First-principles data

We ran HSE06 on DyCoSi (space group P4/nmm) and found that its calculated bandgap energy is 0.00 eV.
We ran DD-r²SCANH on GaScIn2N4 (space group Cm) (+1% biaxial strain in the (100) plane) and found that its calculated bandgap energy is 2.22 eV.
When Zn4SSe3 (space group P-43m) is calculated with LDA, the calculated direct gap Eg,dir is 1.157 eV.
We ran r2SCAN on CsK₂F₃ (space group P-3m1) (remark: without LO-TO splitting) and found that its maximum zone-center phonon frequency (no LO-TO splitting) is 277 cm⁻¹.
We ran HSE06 on InGa₄P₂Sb₃ (space group R3m) and found that its volume per atom is 26.5 Å^3/atom.
When Cd₂YSbO₆ (space group R3) is calculated with r2SCAN, the volume per atom is 13.2 Å^3/atom.
When CdI2-type HfS₂ is calculated with HSE06+D3(BJ), the calculated bandgap energy is 1.84 eV. In experiments on it, the band gap is 1.96 eV (indirect).
When SnSeTe (space group P63mc) is calculated with r²SCAN+rVV10, the ρ_calc is 6.121 g/cm³, the average nearest-neighbor distance is 2.815 Å, the a-axis length is 3.970 Å, the c is 12.93 Å and the mean distance between the tin site and the 6 closest atoms is 2.838 Å.